TiGe3C4 (space group P3m1), on the lattice of TiSi3C4 by r²SCAN => calculated minimum direct band gap 1.745 eV
Hf2ZrTiSi2 (space group Fmm2) by r²SCAN => resistivity ρ at 300 K 25.7 micro-ohm cm
CoBr3 (space group C2/m) by HSE => calculated E_gap 2.48 eV
Ge2Sc2Se5 (space group R3m) by r²SCAN+rVV10 => lowest ω_opt(Γ) (< 0 if imaginary) 26.68 cm⁻¹
YLuNb2O8 (space group C2) by SCAN+rVV10 => E_form -3.57 eV per atom
N2O (space group Pnma) by HSE06+D3 => calculated E_gap 7.61 eV
Ga2Al2BP5 (space group R3m) by HSE => effective mass of electrons 0.23 m_0
MgAsO3 (space group R-3) by r²SCAN (remark: doubtful: two programs disagree under PBEsol) => lowest ω_opt(Γ) (< 0 if imaginary) -88.18 cm⁻¹